First-principles data

According to MACE-MPA-0 (machine-learned potential), CoPt₇Si₂ (I4/mmm, #139) has a second-order elastic constant C44 of 71.42 GPa, a Poisson's ratio ν_H in the Hill approximation of 0.352, a polycrystalline longitudinal sound velocity of 4.372 km/s, a v_t (polycrystal) of 2.092 km/s and a Debye temperature derived from elastic moduli of 282.0 K.
At the PET-MAD-S 1.6 (machine-learned potential) level, InGa3P3Sb (P3m1) shows a second-order elastic constant C44 of 31.48 GPa, a Poisson's ratio ν_H in the Hill approximation of 0.263, a H_V (empirical estimate) of 5.586 GPa, a polycrystalline longitudinal sound velocity of 4.937 km/s, a v_t (polycrystal) of 2.798 km/s and a Debye temperature derived from elastic moduli of 322.6 K.
According to PET-OMat-S (machine-learned potential), LuFeC2 (P4/nmm) has a second-order elastic constant C44 of 66.32 GPa, a Poisson's ratio ν_H in the Hill approximation of 0.283, a polycrystalline longitudinal sound velocity of 5.744 km/s, a v_t (polycrystal) of 3.158 km/s and a Debye temperature derived from elastic moduli of 472.9 K.
According to GGA-PBEsol, rock-salt YTe has a second-order elastic constant C44 of 7.99 GPa and a Poisson's ratio ν_H in the Hill approximation of 0.338.
At the MACE-MPA-0 (machine-learned potential) level, Ba₂OsBiO₆ (R3̄, #148) (remark: doubtful: the cell is unstable against strain in DFT) shows a second-order elastic constant C44 of 38.26 GPa, a Poisson's ratio ν_H in the Hill approximation of 0.406, a polycrystalline longitudinal sound velocity of 4.518 km/s, a v_t (polycrystal) of 1.795 km/s and a Debye temperature derived from elastic moduli of 240.9 K.
At the MACE-MPA-0 (machine-learned potential) level, NaInSnTe₄ (I4̄, #82) shows a second-order elastic constant C44 of 11.81 GPa, a Poisson's ratio ν_H in the Hill approximation of 0.294, a polycrystalline longitudinal sound velocity of 2.331 km/s, a v_t (polycrystal) of 1.258 km/s and a Debye temperature derived from elastic moduli of 123.5 K.
According to MACE-MPA-0 (machine-learned potential), Y₂ZrO₃ (P3̄m1, #164) has a second-order elastic constant C44 of 39.42 GPa, a Poisson's ratio ν_H in the Hill approximation of 0.387, a polycrystalline longitudinal sound velocity of 5.634 km/s, a v_t (polycrystal) of 2.423 km/s and a Debye temperature derived from elastic moduli of 339.5 K.
According to EAM (force field), CoPd₂Ni₂ (I4mm, #107) has a second-order elastic constant C44 of 82.83 GPa, a Poisson's ratio ν_H in the Hill approximation of 0.351, a polycrystalline longitudinal sound velocity of 4.764 km/s, a v_t (polycrystal) of 2.282 km/s and a Debye temperature derived from elastic moduli of 327.2 K.